atomic F on the Al-terminated γ-TiAl(110) surface, indices of the four-atom cell, the most weakly bound atom of an adsorbed layer of 4.4 F atoms/nm² (3 per cell), with the others left on the surface, most stable site by rev-vdW-DF2 -> height of F above the clean surface's top atoms 1.46 Å, distance from F to the nearest Al 1.84 Å, distance from F to the nearest other F of the layer 2.54 Å, Bader charge of F -0.95 e